DFT results

Interstitial Cu adjacent to In at the Hf position in monoclinic hafnium(IV) oxide (space group P2$_1$/c) (most stable geometry for each charge state) was studied in DD-r2SCAN (remark: not checked against measurements), where its relaxation volume in charge state 0 equals 8.2 Å3, its slope of the defect formation energy versus biaxial strain in the (001) plane (tensile positive) for charge state 0 equals -140 meV/% and its dE_f/dε (uniaxial stress ∥ [100], tensile ε > 0, q = 0) equals -61 meV/%.

Mg on Al's site next to Si on Al's site in θ-Al2O3 (space group C2/m) (in its lowest form at each charge) was studied in HSEsol (remark: not checked against measurements), where its relaxation volume of the defect with charge +1, electron chemical potential at the VBM equals 3.9 Å3 and its charge-state +1 relaxation volume, Fermi level pinned to the conduction band edge equals 11.0 Å3.

C on O's site next to Ga on Si's site in alpha-quartz SiO2 (space group P3221) (in its lowest form at each charge) was studied in DFT (r2SCAN) (remark: not checked against measurements), where its relaxation volume of the defect with charge -1, electron chemical potential at the VBM equals 20.6 Å3 and its charge-state -1 relaxation volume, Fermi level pinned to the conduction band edge equals 5.6 Å3.

Within DFT (r2SCAN), vanadium (V, which isn't a vacancy) on Si's site next to interstitial H in 4H-SiC (space group P63mc) (in its lowest form at each charge) (remark: not checked against measurements) is found to have a relaxation volume of the defect with charge +1, electron chemical potential at the VBM of 7.4 Å3, a charge-state +1 relaxation volume, Fermi level pinned to the conduction band edge of 7.7 Å3, a sensitivity of the defect formation energy to biaxial tensile strain in the (001) plane, charge state +1, electron chemical potential at the VBM of -264 meV/%, a minimum ∂E$_{form}$/∂ε over orientations, uniaxial tension along [100] with lateral relaxation, charge state +1, Fermi level at E$_v$ of -110 meV/% and a maximum strain derivative of the defect formation energy over orientations, uniaxial tension along [100], charge state +1, Fermi level at the VBM of -103 meV/%.